formula; case; theory; remark; result
amorphous HfO2 on monolayer WSe2; "O atom (bonded to 2 Hf at 1.97 to 1.98 Å with an angle of 106°; 3.4 Å from the defect's centre; 1.9 Å into the amorphous HfO2 from the interface) at an O vacancy with added F (charge +1; 0.5 Å into the amorphous HfO2 from the interface) in a stack"; HSE06 ΔSCF on HSE06+D3(BJ) geometries; "atoms' shifts narrowly missed their lab check; one small model of the interface; includes a wider rearrangement of the stack; atoms move off their sites"; O 1s binding energy shift relative to the average inside the defect-free amorphous HfO₂ -0.84 eV
a-HfO₂ on a-InGa₃Zn₂O₈; "O atom (bonded to 1 Ga at 1.96 Å, 1 Hf at 2.02 Å and 2 Zn at 2.11 to 2.14 Å; 5.0 Å from the defect's centre; 0.3 Å into the amorphous InGa3Zn2O8 from the interface) at an O vacancy (charge +2; 1.1 Å into the amorphous HfO2 from the interface) in a stack"; HSE06 ΔSCF; "atoms' shifts narrowly missed their lab check; one small model of the interface; includes a wider rearrangement of the stack"; defect-induced shift in the O 1s binding energy of the same atom 1.65 eV